Simulation summary

compound  symmetry  theory  remark  lowest optical phonon at the zone centre (negative if imaginary) [cm⁻¹]
Mg2HgSe3  Cc  MACE-MPA-0 (machine-learned potential)  -  29.69
Mn2FeGe  F-43m  r2SCAN  doubtful  182.9